Computed values

bare NiAl(110), surface Al atom (bonded to 6 Ni and 4 Al, and to Br of the adsorbate; level with the adsorbate-free surface's top heavy atom) beside adsorbed atomic Br, coverage 1.08 per nm² by r²SCAN+rVV10 => minimum Al–Ni bond length 2.42 Å, longest Al–Ni bond 2.59 Å, shortest Al–Al bond 2.84 Å, maximum bond distance r_max(Al–Al) 2.98 Å, distance from surface Al to the bonded Br atom of the adsorbate 2.53 Å